First-principles data

With r2SCAN, we obtain for Al-doped polar orthorhombic Hf0.5Zr0.5O2 (Pca2₁) with Al on 6.25% of cation sites and charge-compensating vacancies on 1.56% of O sites ((001)-oriented film, ε = -3% (biaxial), one Hf15Zr15Al2O63 special quasirandom structure, monodomain, x1 along the long cell axis, x3 along P referenced to fluorite) (remark: not checked against measurements) a d33,eff of a clamped film along the film normal of -0.42 pm/V.
With DD-RSH-CAM, we obtain for O on P's site in zinc-blende BP in F-43m a distance between O and its nearest neighbor B in the +1 charge state of 1.67 Å, a displacement of O from the lattice site in charge state +1 of 0.34 Å, a distance between O and its nearest neighbor B in the 0 charge state of 1.63 Å, a displacement of O from the lattice site in charge state 0 of 0.42 Å, a distance between O and its nearest neighbor B in the -1 charge state of 1.46 Å and a displacement of O from the lattice site in charge state -1 of 0.54 Å.
With rev-vdW-DF2//r2SCAN+rVV10, we obtain for the reaction Ru(CO)3(dmbd·H)* + H2 → RuH(CO)3(dmbd·H)* + H* (with that H on an atom that held the fragment) on methylated amorphous SiO2 (a model of SiOCH), with 2.8 Si-CH3 and 1.4 OH per nm², carrying the product of O-H* + Ru(dmbd)(CO)3 → O-Ru(CO)3(dmbd·H)* (1.45 nm² of surface per supercell) (remark: not checked against measurements; one patch of a glass that a learned potential made; the slab may have a lower form) an activation barrier from the adsorbed state of 1.24 eV, a saddle-point energy relative to the isolated reactants of 1.16 eV and a ΔE, separated reactants → adsorbed products of 0.48 eV.
With r2SCAN, we obtain for the H_i–V_Be complex in wurtzite BeO in #186 (charge state -1) (remark: such values missed their lab check, which had only other elements) an initial-state Be 1s core-level shift (CLS) in binding energy vs. pristine bulk, mean over 3 atoms 2.4 Å from the defect centre of -0.29 eV, an initial-state shift in Be 1s core-electron binding energy (ΔCEBE) from its perfect-crystal value, for a single atom 2.6 Å from the defect center of -0.91 eV, an initial-state Be 1s core-level shift (CLS) in binding energy vs. pristine bulk, mean over 3 atoms 2.7 Å from the defect centre of -0.97 eV, an initial-state Be 1s core-level shift (CLS) in binding energy vs. pristine bulk, mean over 2 atoms 2.8 Å from the defect centre of -0.98 eV and an initial-state Be 1s core-level shift (CLS) in binding energy vs. pristine bulk, mean over 2 atoms 2.9 Å from the defect centre of -1.00 eV.
Calculations on the reaction PH3(g) → PH2* + H* (dissociative adsorption; PH2 goes to the Si atom and H to the Sn atom) at the two atoms of one dimer (bare Si and bare Sn) on clean Si(001)-2×1 (2.36 nm² cell) with r2SCAN+rVV10 yield a transition-state interatomic distance of the P–Si bond made in the reaction of 2.27 Å, a transition-state interatomic distance of the H–Sn bond made in the reaction of 2.04 Å, a R(P-H) in the transition-state geometry, bond broken of 1.71 Å and a lower bound on the magnitude of the imaginary frequency at the transition state of 845 cm^-1.
Calculations on the reaction [C4H10O3P]H* + Hf(NMe2)4 → [C4H10O3P]Hf(NMe2)3* + HNMe2 (Hf(NMe2)4 = tetrakis(dimethylamido)hafnium) at a full inhibitor layer of butylphosphonic acid (bound by BuPO3H2 + OH* → PC4H10O3* + H2O; 4.5 per nm²), less one molecule per cell, on hydroxylated ZrO2(-111) in the monoclinic phase, with 4.5 bridging OH/nm² (1.33 nm² supercell, gas pressure 10 Pa) with transition-state theory on HSE06-D3(BJ)//r2SCAN+rVV10 (remark: not checked against measurements; a chelated product may be lower; from a constrained structure, not a true saddle; the reference layer relaxed to a lower form; the top may be a constrained point on the way into the layer; with estimated vibrations) yield a log kb (base 10, backward reaction, s⁻¹) at 250 °C of 2.3.
Calculations on a Zn atom (bonded to 4 O at 1.90 to 2.23 Å) in amorphous In-Ga-Zn-O (In:Ga:Zn = 1:1:2) (defect-free quenched configuration #3) with LAK on r2SCAN geometries (remark: such values missed their lab check; a learned potential made the glass; the sign means little, as η is near 1) yield an electric quadrupole interaction constant C_Q(⁶⁷Zn) of -32.4 MHz.
With HSE06 (relaxed in HSE06), we obtain for oxygen interstitial defect in a-In-Ga-O, In/Ga = 2/1 (at a site where it rests at charge 0 as a peroxide ion, with O bonded to In at 2.18 Å, In at 2.23 Å, In at 2.26 Å, and O bonded to In at 2.17 Å, In at 2.43 Å, In at 2.56 Å) (remark: a learned potential made the glass; not checked against measurements, and a related check on crystals missed; one site in one model) an effective two-electron correlation energy (U_eff) of -0.89 eV.